| formula | space group | system | method | remark | result |
|---|---|---|---|---|---|
| an α-In2Se3-type monolayer of AlInSe3 (Se-Al-Se-In-Se from the bottom) | - | the polar form is the one with its fourfold metal below, in the reversed form with its fourfold metal above, on the polar form's lattice | DFT (LDA) | not checked against measurements | calculated VBM–CBM gap 1.4 eV |
| amorphous InGaZnO4 | - | O atom (bonded to 1 In, 1 Ga and 1 Zn; 3.73 Å from the defect) at interstitial H (charge -1; as H on metal; nearest metals In at 1.8 Å, In at 2.2 Å, Zn at 2.4 Å, Ga at 3.1 Å and Ga at 3.3 Å) | DFT-r2SCAN | not checked against measurements; a learned potential made the glass; usually not the lowest form at this charge; includes a lasting rearrangement of the glass; without the cell's charged background, about 0.2 eV higher per unit of positive charge; with the core hole its sign may differ | initial-state ΔBE(O 1s) vs. the O mean in the defect-free film -0.12 eV; initial-state chemical shift of the O 1s XPS binding energy from the same atom's defect-free value -0.13 eV |
| 4H-SiC | - | point defect P_i | r²SCAN with HSE06 band edges | a lower state may be missing; the guest may have taken a host atom's site; a further charge may be stable | highest stable defect charge state 5 e |
| Si(100)-(2×1), with one H on each dimer atom | - | surface Si atom (bonded to 3 Si, and to Ni of the adsorbate; 1.3 Å below the adsorbate-free surface's top heavy atom; one of 2 alike) beside the adsorbed product of the step Si-H* + NiCp2 → Si-Ni(C5H5)* + CpH, coverage 0.85 per nm² | r²SCAN on r²SCAN+rVV10 geometries | the product may have lower forms | Si Bader charge (ground state) 0.08 e; Bader atomic charge q(Si) in the core-hole final state, hole charge counted -1.25 e; spread of initial-state Si 2p3/2 binding-energy shifts over like sites (maximum minus minimum) 0.06 eV |
| Pd on Ta's site in amorphous Ta75Si25 | - | mean over sites | DFT-r2SCAN | not checked against measurements; a learned potential made the glass | energy of substitution with Pd and Ta chemical potentials taken from the bulk elements -0.33 eV |
| GaAs | F-43m | interstitial Ni atom at the As-type core of a perfect 60-degree dislocation, Burgers vector 1/2⟨110⟩, line along ⟨110⟩, glide plane (111), core structure: glide set, with a 5/7 ring and a single period, one defect per 16.0 Å of line | dielectric-dependent r²SCAN hybrid on r²SCAN geometries | the same calculation in r2SCAN missed its lab check in Si | binding energy to the dislocation in charge state 0 (positive = attractive) 1.23 eV |
| initially bare Rh(100), after adsorbing 20.9 F per nm² | - | reaction 1/2 F2(g) → F(surface), 1.15 nm² cell | rev-vdW-DF2//r²SCAN+rVV10 | r2SCAN+rVV10 missed its lab check; a rebuilt layer, which a real surface needn't reach; its electronic state is in doubt; r2SCAN+rVV10's magnetism here may be an artefact | cumulative average reaction energy up to this coverage, starting from zero -2.26 eV; mean ΔE_rxn from 13.9 nm⁻² up to this coverage -1.81 eV |
| amorphous Ga-Zn oxide (Ga:Zn = 1:2) | - | Zn atom (bonded to 4 O; 3.79 Å from the defect) at interstitial H (charge -1; as H on metal; nearest metals Zn at 1.6 Å, Zn at 1.6 Å, Ga at 3.0 Å, Zn at 3.5 Å and Zn at 3.6 Å) | HSE06 on r²SCAN geometries | such values missed their lab check; a learned potential made the glass; usually not the lowest form at this charge; includes a lasting rearrangement of the glass | C_Q (e²qQ/h) of ⁶⁷Zn 23.2 MHz |
| bare Ir(111) | - | surface Ir atom (bonded to 9 Ir, and to 2 C of the adsorbate; 0.2 Å above the adsorbate-free surface's top heavy atom) beside intact adsorbed Ir(acac)3, coverage 0.63 per nm² | r²SCAN ΔSCF on r²SCAN+rVV10 geometries | its lab check passed, but had no case like this | Ir 4f7/2 BE (vs. E_F, one-point calibration to experiment) 60.70 eV; XPS chemical shift of Ir 4f7/2 from the substrate component -0.11 eV; Ir 4f7/2 initial-state shift vs. the substrate line -0.35 eV; screening component of the substrate-referenced iridium 4f7/2 binding-energy shift 0.24 eV |
| Ni3Al | Pm-3m | I_i migration, at rest I takes a site of Al and pushes that atom out, under 1 bar each of HI and H2, as if the solution stayed dilute and no compound formed | r²SCAN + harmonic transition-state theory | not checked against measurements; run without spin, though r2SCAN would give the crystal moments; the lowest interstitial has a host atom off its site, which may take a high barrier to reach; in the undisturbed crystal it would dissolve less, bind to vacancies much more strongly and perhaps move faster; the small cell strains the interstitial, raising its energy; the small cell strains the saddle, raising its energy; one saddle of the network is mostly a move of host atoms, with an assumed prefactor; reaching this path from the most stable site may cost more | common logarithm of the permeability coefficient in atoms per metre per second at 100 °C -90.6; common logarithm of the permeability coefficient in atoms per metre per second at 400 °C -42.7; common logarithm of the permeability coefficient in atoms per metre per second at 800 °C -20.5 |
| V_O near the HfO2/Si(001) interface | - | 1.1 Å into the amorphous HfO2 from interface 1, the upper (001) face of Si against HfO2, total charge +2, reaction: H in the O vacancy + H on a nearby anion → the vacancy + H2 | DFT-r2SCAN | one path at one site in one model; the H2 is bound to the site; the end is hardly a minimum; only H's modes are counted, with one too many at the saddle; not checked against measurements | vibrational zero-point term in the forward activation barrier for ¹H -0.106 eV; zero-point energy correction to the forward activation energy, with deuterium -0.075 eV; ΔE_ZPE,rev (H) -0.003 eV; zero-point energy correction to the reverse barrier for deuterium -0.002 eV; reaction-energy shift from zero-point motion for ¹H -0.103 eV; ZPE correction to the reaction energy (D) -0.073 eV |
| ruthenium(0001) carrying a quarter monolayer of oxygen in hcp hollows, (2×2) | - | band of the C-C stretch of CH bonded to two C and Ru (mixed with the bend of CH bonded to two C and Ru; the highest in wavenumber of 4 such; 2 modes per cell) at the reacting site after the step RuCp2 → Ru(C5H5)* + C5H5*, 1.0 nm² cell | DFT-PBEsol | such values missed their lab check in r2SCAN+rVV10; the product may have lower forms | mean harmonic wavenumber weighted by IR intensity 1353 cm-1 |